## InGaZnO4 (amorphous, low density, 5.24 g/cm³), Ga atom (neighbours O at 1.80, 1.83, 1.85 and 1.86 Å; nearest metal In at 2.98 Å; 4.4 Å from the defect) at an O vacancy (charge +1; the missing O was bonded to 2 Ga and 1 Zn; nearest metals Ga at 1.8 Å, Zn at 2.1 Å, Ga at 2.7 Å, Zn at 3.1 Å and Zn at 3.6 Å)
LAK on r2SCAN geometries results
remark: not checked against measurements; a learned potential made the glass; the isotropic part lacks core polarization; this form is never the stable one in HSE06
isotropic hyperfine parameter for ⁶⁹Ga: 64.6 MHz
⁶⁹Ga principal HFCC (smallest in magnitude): 61.6 MHz
intermediate-magnitude principal value of the ⁶⁹Ga hyperfine tensor: 61.9 MHz
largest-magnitude principal value of the ⁶⁹Ga hyperfine tensor: 70.3 MHz

## Ga2O3 with an amorphous structure, Ga atom (neighbours O at 1.91, 1.92, 1.94, 2.04 and 2.10 Å; nearest metal Ga at 2.98 Å; 4.47 Å from the defect) at an O vacancy (charge +1; the missing O was bonded to 3 Ga; nearest metals Ga at 1.7 Å, Ga at 2.0 Å, Ga at 2.8 Å, Ga at 3.1 Å and Ga at 3.4 Å)
HSE06 on r2SCAN geometries results
remark: not checked against measurements; a learned potential made the glass; it may ionize in a larger cell; this method's Ga and In couplings were 30 to 70% too small in two measured radicals; the isotropic part lacks core polarization; this form is never the stable one in HSE06
isotropic hyperfine parameter for ⁶⁹Ga: 459 MHz
⁶⁹Ga principal HFCC (smallest in magnitude): 450 MHz
intermediate-magnitude principal value of the ⁶⁹Ga hyperfine tensor: 450 MHz
largest-magnitude principal value of the ⁶⁹Ga hyperfine tensor: 479 MHz